RuLa5Te4, (001)-oriented slab, thickness ≈ 10 Å, indices referred to the ordered cell, Fe substituted for the outermost Ru by HSE06 → work function Φ 3.18 eV
CuZn2Al (space group I4/mmm), (100) surface, 7.5 Å film by LDA → work function Φ 4.68 eV
BaGa4 (space group I4/mmm), (100) surface, 9.1 Å film by HSE06 → work function Φ 3.54 eV
Co3Cr (space group P63/mmc), (0001)-oriented surface, 7.8 Å slab by LDA (remark: doubtful) → work function Φ 5.43 eV
Pd6Ca2Sb (space group C2/m), (100)-oriented surface, 4.7 Å slab by PBEsol → work function Φ 4.04 eV
TcP3 (space group Pnma), (010)-oriented surface, 4.6 Å slab by PBEsol → work function Φ 4.38 eV
BaAg2InSe4 (space group I-42m), (100) surface, 7.2 Å film by r²SCAN+D3(BJ)-ATM+SOC → work function Φ 5.89 eV
Al4NiCoRu2 (space group I4/mmm), (100)-oriented surface, 10.4 Å slab by HISS → work function Φ 4.85 eV
AuO (space group I41/a), (110)-oriented surface, 12.0 Å slab by HSE06 → work function Φ 6.46 eV
PdTi, (010)-oriented slab, ca. 11 Å thick, in the ordered crystal's own setting by HSE06 → work function Φ 4.04 eV
InZnAuBa (space group R3m), (11-20)-oriented surface, 11.4 Å slab by LDA → work function Φ 2.78 eV
Ir4YGe6 (space group I-42m), (001)-oriented surface, 8.9 Å slab by rev-vdW-DF2 → work function Φ 4.76 eV
ZnCu2Au, (110)-oriented slab, ~9 Å thick ({101} of the parent tetragonal lattice) by LDA → work function Φ 5.19 eV
YAgAl (space group P-6m2), (11-20) surface, 11.4 Å film by r2SCAN (remark: doubtful: the cells may differ in a second way, such as a distortion that only some of them made, so their differences needn't come from the stated change) → work function Φ 3.84 eV
InZnLa6 (space group I4/mmm), (100)-oriented surface, 13.2 Å slab by LDA → work function Φ 3.22 eV
Cu2CoSc3 (space group Cmmm), (010)-oriented surface, 13.4 Å slab by HSE06 → work function Φ 3.64 eV
Sb3Te2 (space group R-3m), (10-11)-oriented surface, 10.9 Å slab by PBEsol → work function Φ 4.63 eV
YIr2O6, (11-20) film, about 10 Å thick (on the ordered crystal's own axes), with C for the outermost O by MS-B86bl → work function Φ 5.21 eV
gadolinium chromate(V) (GdCrO4), (110)-oriented slab, approx. thickness 10 Å, Se instead of the outermost O by r2SCAN (remark: doubtful) → work function Φ 5.52 eV
MnFe4Ni5 (space group P4/m), (110) surface, 11.7 Å film by r2SCAN → work function Φ 4.13 eV
BiCs2F6 (space group Fm-3m), (111)-oriented surface, 16.1 Å slab by LDA → work function Φ 5.97 eV
PdBa2Ge (space group R3m), (11-20)-oriented surface, 6.7 Å slab by r²SCAN+SOC → work function Φ 2.59 eV
Cr8Ru5 (space group R-3m), (10-11) surface, 3.9 Å film by r2SCAN → work function Φ 4.47 eV
Au4PtY5 (space group P4/mmm), (110)-oriented surface, 10.0 Å slab by LDA → work function Φ 2.92 eV
In2Pd7Ba3, (100)-oriented slab, thickness ≈ 14 Å, indices referred to the ordered cell, Ga substituted for the outermost In by PBEsol (remark: doubtful: a label or description may not fit the structure that was computed) → work function Φ 3.40 eV
Mn2Ga2Si, (0001) film, about 10 Å thick (on the ordered crystal's own axes) by vdW-DF-cx → work function Φ 4.59 eV
Zr2Mg (space group C2/m), (10-11)-oriented surface, 5.5 Å slab by PBEsol → work function Φ 3.61 eV
La2SeSTe4 (space group Amm2), sheet, 2 layers by HSE06+D3(BJ) (remark: doubtful: the differences between the cells may be largely numerical noise or rounding) → work function Φ 4.98 eV
Al2GaLa2Ge (space group P-6m2), (11-20)-oriented surface, 6.5 Å slab by optB88-vdW → work function Φ 3.47 eV
MAX-phase GaV2C, (10-10)-oriented surface, 5.0 Å slab by r²SCAN+SOC → work function Φ 4.49 eV
Co3Ni2O8 (space group C2/m), (100) surface, 8.9 Å film by PBEsol (remark: doubtful) → work function Φ 5.53 eV
Hf2ZnIn, (110) film, about 8 Å thick, with Ga for the outermost In by LDA → work function Φ 3.62 eV